DFT results

compound & symmetry & case & method & remark & result \\
\hline
B2 HfRu & - & - & r2SCAN & - & net spin moment 0.00 μB/atom \\
Cr3VSe2S4 & Imm2 & - & HSE06 & - & E$_{g}$^HSE06 0.96 eV \\
RbCuSb$_{2}$Se$_{4}$ & Cmcm & - & r²SCAN+rVV10 & - & net spin moment 0.00 μB/atom \\
EuBiO$_{4}$ (europium bismuth oxide) & C2/c & - & r²SCAN+rVV10 & - & calculated smallest valence-to-conduction band separation at the same k-point 0.56 eV \\
K$_{2}$ICl & P4/mmm & - & HSE06 & - & calculated energy gap 4.18 eV \\
Rb$_{2}$LiWCl$_{6}$ (rubidium lithium tungsten chloride) & P4/mmm & - & r²SCAN+U+rVV10 & - & crystal density 3.70 g/cc; energy relative to competing phases 83 meV atom⁻¹ \\
calcium ferrite (CaFe$_{2}$O$_{4}$) & - & - & r²SCAN+U & - & average volume per atom 10.7 Å³/atom \\
LiRuGe (lithium ruthenium germanide) & Pnma & - & r2SCAN & - & net spin moment 0.00 μB/atom \\
Rb2PuF6 & R-3m & - & r²SCAN+rVV10 & - & calculated energy gap 1.46 eV \\
RuCrSr₂O₆ & R3̄, #148 & - & PBE & - & largest site-resolved magnetic moment 1.86 μB; J$_{s}$ 0.00 T \\
Y-Pd-Ga compound YPdGa$_{2}$ & Cmcm & - & PBE & - & average volume per atom 18.7 Å³/atom \\
FeTiS$_{2}$ (iron titanium sulfide) & P$\bar{3}$m1 & spin polarization neglected & PBE & - & ΔH$_{f}$ -0.87 eV/atom \\
GdAg2Cd4 & I4/mmm & - & r2SCAN & - & calculated energy gap 0.00 eV \\
NaThAu$_{2}$Ge$_{2}$ (sodium thorium gold germanide) & P$\bar{3}$m1 & - & r2SCAN & - & net spin moment 0.00 μB/atom \\
KMnMoCl$_{6}$ (potassium manganese molybdenum chloride) & Pmc2$_{1}$ & - & r²SCAN+U+rVV10 & - & calculated smallest valence-to-conduction band separation at the same k-point 2.12 eV \\
Sr$_{2}$NiRhO$_{6}$ (strontium nickel rhodium oxide) & Fm$\bar{3}$m & - & r2SCAN & - & crystal density 6.05 g/cc; energy relative to competing phases 60 meV atom⁻¹; E$_{coh}$ 4.91 eV/atom \\
scandium hydroxide (Sc(OH)$_{3}$) & R$\bar{3}$ & - & DD-r²SCANH & - & DD-r²SCANH direct–fundamental gap difference E$_{g}$,dir − E$_{g}$ 0.09 eV \\
elpasolite BiNaCs$_2$F$_6$ & Fm-3m & - & HSEsol & - & calculated smallest valence-to-conduction band separation at the same k-point 6.59 eV; crystal density 5.37 g/cc; energy relative to competing phases -12 meV atom⁻¹ \\
potassium hexachlorotechnetate (K$_{2}$TcCl$_{6}$) & P$\bar{3}$m1 & - & r²SCAN+rVV10 & - & crystal density 2.83 g/cc; energy relative to competing phases 28 meV atom⁻¹; E$_{coh}$ 3.50 eV/atom \\
Sm$_{4}$Fe$_{3}$PdO$_{12}$ (samarium iron palladium oxide) & P2$_{1}$/c & - & r2SCAN & 4f levels left out & calculated energy gap 0.10 eV \\
K$_{2}$MnBr$_{6}$ (potassium manganese bromide) & Fm$\bar{3}$m & - & r²SCAN+rVV10 & - & calculated energy gap 0.55 eV \\
GdCu$_{3}$O$_{6}$ (gadolinium copper oxide) & C2/m & - & r2SCAN & - & average volume per atom 13.1 Å³/atom \\
Ag$_{2}$RuNbO$_{6}$ (silver ruthenium niobium oxide) & C2 & - & HSE06 & - & ΔH$_{f}$ -1.28 eV/atom \\
Ni-Zn-Sn compound Ni$_{8}$Zn$_{5}$Sn$_{3}$ & Pm$\bar{3}$m & - & r2SCAN & - & average volume per atom 13.0 Å³/atom \\
Ca$_{2}$Mn$_{2}$CuAs$_{3}$ (calcium manganese copper arsenide) & P6$_{3}$/mmc & - & r2SCAN & - & largest site-resolved magnetic moment 4.03 μB; J$_{s}$ 0.00 T; ferromagnetic stabilization energy relative to the lowest competing magnetic order -321 meV per magnetic atom \\
Tm-Mg-Tl compound TmMg$_{4}$Tl$_{5}$ & P4/m & - & r2SCAN & - & crystal density 8.86 g/cc; energy relative to competing phases 26 meV atom⁻¹; N(E$_{F}$) 0.45 per eV per atom \\
Li-Cd-Pb compound Li$_{2}$CdPb & R3m & - & r2SCAN & - & net spin moment 0.00 μB/atom \\
Tc₂MnCaO₆ & R3, #146 & - & HSE06 & - & calculated smallest valence-to-conduction band separation at the same k-point 3.18 eV; crystal density 5.36 g/cc \\
MgS$_{3}$ (magnesium sulfide) & P$\bar{4}$2$_{1}$m & - & r2SCAN & - & crystal density 1.65 g/cc; energy relative to competing phases 210 meV atom⁻¹; E$_{coh}$ 3.27 eV/atom \\
Na$_{2}$OsSbO$_{6}$ & C2/m & - & r2SCAN & - & average volume per atom 11.2 Å³/atom \\
K4ZrSe4 & P-421c & no spin & PBE & - & average volume per atom 36.1 Å³/atom \\
YCuSiSe$_{4}$ & I$\bar{4}$ & - & r²SCAN+rVV10 & - & compression modulus 55 GPa \\